DFT results

Pd2Si (Fm-3m), (110) face, 12.0 Å film by DFT (LDA) (remark: doubtful: it includes the strain energy of another functional's geometry) → E_surf 1.45 J/m2
ZrCoSi (Pnma), (001) face, 17.6 Å film by DFT (LDA) (remark: doubtful: it includes the strain energy of another functional's geometry) → E_surf 2.86 J/m2
WTi3Mo2C6 (C2/m), (100) face, 9.2 Å film by vdW-DF2 (remark: doubtful: it includes the strain energy of another functional's geometry) → E_surf 2.49 J/m2
Pd4Au (Immm), (001) surface, 20.8 Å film by r2SCAN+SOC (remark: doubtful: it includes the strain energy of another functional's geometry) → E_surf 1.87 J/m2
TiNb2Ge6 (C222), (001) face, 6.8 Å film by DFT-HSE06 (remark: doubtful: it includes the strain energy of another functional's geometry) → E_surf 2.10 J/m2
Mg2Pd5Al (Pbam), (100) face, 8.1 Å film by DFT-HSE06 (remark: doubtful: it includes the strain energy of another functional's geometry) → E_surf 1.52 J/m2
perovskite BaHfS3, (001) face, 13.8 Å film by PET-OMat-S (machine-learned potential) → E_surf 0.49 J/m2
CoNiCu4 (Cm), (010) face, 7.4 Å film by DFT-HSE06 (remark: doubtful: it includes the strain energy of another functional's geometry) → E_surf 1.58 J/m2